Computed values

compound & case & method & remark & result \\
\hline
the reaction Ru(CH2CHCH2)2(cod)* → Ru(CH2CHCH2)(CH2CHCH)(cod)* + H* on Ru(0001) & cod: 1,5-cyclooctadiene & harmonic transition-state theory on optB88-vdW//rev-vdW-DF2 & the same calculation in rev-vdW-DF2 missed its lab check on barriers; it probably has a faster way to split & 200 °C forward rate constant, log10(k/s⁻¹) 11.3; 300 °C forward rate constant, log10(k/s⁻¹) 11.6; 400 °C forward rate constant, log10(k/s⁻¹) 11.8; log10 of the reverse rate coefficient in s⁻¹ per surface site at 300 °C, for unit coverages of the reacting species -10.0; log10 of the reactive sticking coefficient at 300 °C 0.0 \\
reaction Ir(EtCp)(cod)* + O* → Ir(cod)* + cyclo[C(CH2CH3)(O)CHCHCHCH]* on Ir(111) & cod: 1,5-cyclooctadiene & harmonic transition-state theory on RPBE//rev-vdW-DF2 & DFT didn't follow the whole path & log10(k$_f$/s⁻¹) at 200 °C, per site at unit coverages 2.9; log10(k$_f$/s⁻¹) at 300 °C, per site at unit coverages 4.5; log10(k$_f$/s⁻¹) at 400 °C, per site at unit coverages 5.6; log10 of the reverse rate coefficient in s⁻¹ per surface site at 300 °C, for unit coverages of the reacting species -8.2 \\
*AlH$_3$I → *AlH$_2$I + *H over Cu(111) & - & harmonic transition-state theory on optB88-vdW//rev-vdW-DF2 & the same calculation in rev-vdW-DF2 missed its lab check on barriers; a bond is so stretched that an adsorbate may be little more than its pieces; the path may not begin at the reactant's pose; the saddle is mainly another motion than the bond's breaking & 200 °C forward rate constant, log10(k/s⁻¹) 12.3; 300 °C forward rate constant, log10(k/s⁻¹) 12.3; 400 °C forward rate constant, log10(k/s⁻¹) 12.4 \\
*AlH$_3$Cl → *AlH$_2$Cl + *H over Mo(110) & - & harmonic transition-state theory on optB88-vdW//rev-vdW-DF2 & the same calculation in rev-vdW-DF2 missed its lab check on barriers; a bond is so stretched that an adsorbate may be little more than its pieces; the program warned about an electronic state; the barrier may be too low, as DFT didn't follow the whole path & 200 °C forward rate constant, log10(k/s⁻¹) 8.4; 300 °C forward rate constant, log10(k/s⁻¹) 9.3; 400 °C forward rate constant, log10(k/s⁻¹) 9.8 \\
SiN_ads → N_ads + Si_ads on CoAl(110), Al/Co-terminated & - & harmonic transition-state theory on r2SCAN+rVV10//rev-vdW-DF2 & the same calculation in rev-vdW-DF2 missed its lab check on barriers; the slab's lower magnetic state isn't used & 200 °C forward rate constant, log10(k/s⁻¹) 5.4; 300 °C forward rate constant, log10(k/s⁻¹) 6.7; 400 °C forward rate constant, log10(k/s⁻¹) 7.6; log10 of the reverse rate coefficient in s⁻¹ per surface site at 300 °C, for unit coverages of the reacting species 4.3 \\
reaction Al(iPr-amd)(C2H5)* → Al(iPr-amd)* + C2H5* on Al-terminated θ-CuAl2(001) & iPr-amd: N,N'-diisopropylacetamidinate & harmonic transition-state theory on optB88-vdW//rev-vdW-DF2 & the same calculation in rev-vdW-DF2 missed its lab check on barriers; the saddle has no imaginary mode on a rigid slab & 200 °C forward rate constant, log10(k/s⁻¹) 2.6; 300 °C forward rate constant, log10(k/s⁻¹) 4.3; 400 °C forward rate constant, log10(k/s⁻¹) 5.5; log10 of the reverse rate coefficient in s⁻¹ per surface site at 300 °C, for unit coverages of the reacting species 6.8 \\
Rh(CH$_2$CHCH$_2$)(CH$_2$CCH$_2$)* → Rh(CH$_2$CHCH$_2$)* + CH$_2$CCH$_2$* on Si-terminated RhSi(011) (MnP-type, b < a < c) & - & harmonic transition-state theory on r2SCAN+rVV10//rev-vdW-DF2 & the same calculation in rev-vdW-DF2 missed its lab check on barriers & 200 °C forward rate constant, log10(k/s⁻¹) 3.6; 300 °C forward rate constant, log10(k/s⁻¹) 5.3; 400 °C forward rate constant, log10(k/s⁻¹) 6.4; log10 of the reverse rate coefficient in s⁻¹ per surface site at 300 °C, for unit coverages of the reacting species 5.0 \\
the reaction HCl* → Cl* + H* on Si-terminated CoSi2(111) precovered with 2.0 Co(Cp) per nm² & 1.49 nm² cell & harmonic transition-state theory on r2SCAN+rVV10//rev-vdW-DF2 & the same calculation in rev-vdW-DF2 missed its lab check on clean surfaces' barriers; the barrier may be too low, as DFT didn't follow the whole path & 200 °C forward rate constant, log10(k/s⁻¹) 13.0; 300 °C forward rate constant, log10(k/s⁻¹) 13.1; 400 °C forward rate constant, log10(k/s⁻¹) 13.1; log10 of the reverse rate coefficient in s⁻¹ per surface site at 300 °C, for unit coverages of the reacting species 3.6 \\
the reaction CH3C(CH)CH2* → CH3C(CH)CH* + H* on W(110) & - & harmonic transition-state theory on optB88-vdW//rev-vdW-DF2 & the same calculation in rev-vdW-DF2 missed its lab check on barriers & 200 °C forward rate constant, log10(k/s⁻¹) 10.9; 300 °C forward rate constant, log10(k/s⁻¹) 11.4; 400 °C forward rate constant, log10(k/s⁻¹) 11.8; log10 of the reverse rate coefficient in s⁻¹ per surface site at 300 °C, for unit coverages of the reacting species 5.6 \\
the reaction TiCpCl3* + H* → TiCl3* + CpH* on Al-terminated Al3Ti(110) & - & harmonic transition-state theory on RPBE//rev-vdW-DF2 & the path may rise further; a lower minimum lies just before the saddle; only an estimate, as no saddle converged & log10(k$_f$/s⁻¹) at 200 °C, per site at unit coverages 7.4; log10(k$_f$/s⁻¹) at 300 °C, per site at unit coverages 8.1; log10(k$_f$/s⁻¹) at 400 °C, per site at unit coverages 8.6 \\
reaction TiCl4* + SiI3* → TiCl3* + SiClI3* on Si-terminated C49-TiSi2(021) (axes a < c < b) & - & harmonic transition-state theory on RPBE//rev-vdW-DF2 & the surface itself rearranges; an adsorbate has partly split; close to its periodic image, so may depend on the cell's size; DFT didn't follow the whole path & log10(k$_f$/s⁻¹) at 200 °C, per site at unit coverages 4.1; log10(k$_f$/s⁻¹) at 300 °C, per site at unit coverages 5.4; log10(k$_f$/s⁻¹) at 400 °C, per site at unit coverages 6.4 \\
reaction Mo((CH3)3CN)(NH2)* → Mo((CH3)3CN)* + NH2* on Mo/N-terminated β-Mo2N(001) & - & harmonic transition-state theory on RPBE//rev-vdW-DF2 & the program warned about an electronic state & 200 °C forward rate constant, log10(k/s⁻¹) -0.4; 300 °C forward rate constant, log10(k/s⁻¹) 2.0; 400 °C forward rate constant, log10(k/s⁻¹) 3.7; log10 of the reverse rate coefficient in s⁻¹ per surface site at 300 °C, for unit coverages of the reacting species 11.9 \\
the reaction Ti(NH2)CpCl2* → TiCp(NH)Cl2* + H* on N/Ti-terminated TiN(100) & - & harmonic transition-state theory on rev-vdW-DF2 & this method missed its lab check on barriers; further bonds break past the saddle & 200 °C forward rate constant, log10(k/s⁻¹) 1.9; 300 °C forward rate constant, log10(k/s⁻¹) 3.9; 400 °C forward rate constant, log10(k/s⁻¹) 5.2; log10 of the reverse rate coefficient in s⁻¹ per surface site at 300 °C, for unit coverages of the reacting species 9.5 \\
SiN_ads → N_ads + Si_ads on RhAl(110), Al/Rh-terminated & - & harmonic transition-state theory on RPBE//rev-vdW-DF2 & only an estimate, as no saddle converged & 200 °C forward rate constant, log10(k/s⁻¹) 0.0; 300 °C forward rate constant, log10(k/s⁻¹) 2.2; 400 °C forward rate constant, log10(k/s⁻¹) 3.8; log10 of the reverse rate coefficient in s⁻¹ per surface site at 300 °C, for unit coverages of the reacting species 7.6 \\
AlH(CH$_3$)I* → AlHI* + CH$_3$* on Al-terminated γ-TiAl(110) & - & harmonic transition-state theory on rev-vdW-DF2 & this method missed its lab check on barriers & 200 °C forward rate constant, log10(k/s⁻¹) 8.3; 300 °C forward rate constant, log10(k/s⁻¹) 9.0; 400 °C forward rate constant, log10(k/s⁻¹) 9.5; log10 of the reverse rate coefficient in s⁻¹ per surface site at 300 °C, for unit coverages of the reacting species 11.6; log10 of the reactive sticking coefficient at 300 °C 0.0 \\
reaction hfac* + O* → CF3C(O)CC(CF3)O* + OH* on Rh(111) & hfac: hexafluoroacetylacetonate & harmonic transition-state theory on RPBE//rev-vdW-DF2 & - & log10(k$_f$/s⁻¹) at 200 °C, per site at unit coverages 3.9; log10(k$_f$/s⁻¹) at 300 °C, per site at unit coverages 5.7; log10(k$_f$/s⁻¹) at 400 °C, per site at unit coverages 6.9; log10 of the reverse rate coefficient in s⁻¹ per surface site at 300 °C, for unit coverages of the reacting species 5.8 \\
reaction SiH$_2$N(CH$_3$)$_2$* → N(CH$_3$)$_2$* + SiH$_2$* on Si-terminated IrSi(011) (axes b < a < c) & - & harmonic transition-state theory on optB88-vdW//rev-vdW-DF2 & the same calculation in rev-vdW-DF2 missed its lab check on barriers & 200 °C forward rate constant, log10(k/s⁻¹) 8.1; 300 °C forward rate constant, log10(k/s⁻¹) 9.1; 400 °C forward rate constant, log10(k/s⁻¹) 9.7; log10 of the reverse rate coefficient in s⁻¹ per surface site at 300 °C, for unit coverages of the reacting species 10.1 \\
reaction SiH2N(CH3)2* → SiHN(CH3)2* + H* on Si-terminated ZrSi2(021) (axes c < a < b) & - & harmonic transition-state theory on RPBE//rev-vdW-DF2 & - & 200 °C forward rate constant, log10(k/s⁻¹) 9.0; 300 °C forward rate constant, log10(k/s⁻¹) 9.7; 400 °C forward rate constant, log10(k/s⁻¹) 10.2; log10 of the reverse rate coefficient in s⁻¹ per surface site at 300 °C, for unit coverages of the reacting species 6.5 \\
the reaction Al(CH3)Cl* → AlCl* + CH3* on Al-terminated Al3Ta(110) & - & harmonic transition-state theory on optB88-vdW//rev-vdW-DF2 & the same calculation in rev-vdW-DF2 missed its lab check on barriers; the saddle has no imaginary mode on a rigid slab & 200 °C forward rate constant, log10(k/s⁻¹) 5.1; 300 °C forward rate constant, log10(k/s⁻¹) 6.5; 400 °C forward rate constant, log10(k/s⁻¹) 7.4; log10 of the reverse rate coefficient in s⁻¹ per surface site at 300 °C, for unit coverages of the reacting species 11.8 \\
SiH$_3$SiH$_2$_ads → SiH$_3$_ads + SiH$_2$_ads on the Co/Si-terminated (100) face of CoSi (areal density of preadsorbed Si = 12.8 nm⁻²) & 1.17 nm² cell & harmonic transition-state theory on optB88-vdW//rev-vdW-DF2 & the same calculation in rev-vdW-DF2 missed its lab check on clean surfaces' barriers & 200 °C forward rate constant, log10(k/s⁻¹) 0.6; 300 °C forward rate constant, log10(k/s⁻¹) 2.6; 400 °C forward rate constant, log10(k/s⁻¹) 4.0; log10 of the reverse rate coefficient in s⁻¹ per surface site at 300 °C, for unit coverages of the reacting species 1.2 \\
reaction MoI4* + SiH3* → MoI3* + SiH3I* on Si-terminated hexagonal MoSi2(10-11) & - & harmonic transition-state theory on rev-vdW-DF2 & this method missed its lab check on barriers; the surface itself rearranges; close to its periodic image, so may depend on the cell's size; only an estimate, as no saddle converged; further bonds break past the saddle & log10(k$_f$/s⁻¹) at 200 °C, per site at unit coverages -1.3; log10(k$_f$/s⁻¹) at 300 °C, per site at unit coverages 1.2; log10(k$_f$/s⁻¹) at 400 °C, per site at unit coverages 2.9; log10 of the reverse rate coefficient in s⁻¹ per surface site at 300 °C, for unit coverages of the reacting species 5.9 \\
cleavage of bromine from surface-bound SiBrCl$_3$, with SiCl$_3$ and Br both staying adsorbed, on Mo$_3$Si(110) terminated by silicon & - & harmonic transition-state theory on r2SCAN+rVV10//rev-vdW-DF2 & the same calculation in rev-vdW-DF2 missed its lab check on barriers; an adsorbed state has a lower form, perhaps behind a barrier; DFT didn't follow the whole path & 200 °C forward rate constant, log10(k/s⁻¹) 9.5; 300 °C forward rate constant, log10(k/s⁻¹) 10.0; 400 °C forward rate constant, log10(k/s⁻¹) 10.3 \\